First-principles data

r2SCAN run on F occupying the oxygen site in amorphous 10:1:1 In-Ga-Zn oxide, charge -1, as a fluoride ion, with two electrons trapped near it, with F bonded to In at 2.15 Å, In at 2.25 Å (remark: a learned potential made the glass; in a larger cell the conduction band may take its electrons) finished: highest harmonic wavenumber of the defect's atoms, with the host held = 373 cm-1, Bader charge of that F = -0.80 e
r2SCAN run on low-density amorphous InGaZnO4 (4.75 g/cm³) with one O atom replaced by F, charge -1, as a fluoride ion, with two electrons trapped near it, with F bonded to Zn at 2.05 Å, Zn at 2.07 Å, In at 2.22 Å (remark: a learned potential made the glass; in a larger cell the conduction band may take its electrons) finished: highest harmonic wavenumber of the defect's atoms, with the host held = 338 cm-1, Bader charge of that F = -0.80 e
r2SCAN run on Cl on O's site in amorphous In-Ga-Zn oxide (In:Ga:Zn = 4:1:1), charge +1, as a chloride ion, with Cl bonded to In at 2.49 Å, In at 2.64 Å, In at 2.72 Å, In at 2.85 Å (remark: a learned potential made the glass) finished: highest harmonic wavenumber of the defect's atoms, with the host held = 282 cm-1, Bader charge of that Cl = -0.64 e
r2SCAN run on F occupying the oxygen site in amorphous 5:1:3 In-Ga-Zn oxide, charge state +1, fluoride ion, bond lengths F–In 2.13 Å, F–Zn 2.16 and 2.36 Å (remark: a learned potential made the glass) finished: highest harmonic wavenumber of the defect's atoms, with the host held = 369 cm-1, Bader charge of that F = -0.79 e